Calculated properties

Al3Hf in No. 139, hop of a host Hf atom into an adjacent Hf vacancy, 3.92 Å jump with fractional vector 0, -1, 0, D022 structure; r2SCAN meta-GGA (remark: not checked against measurements; may depend on the cell's size; another atom leaves its site on the way); saddle-point energy relative to the initial state: 4.10 eV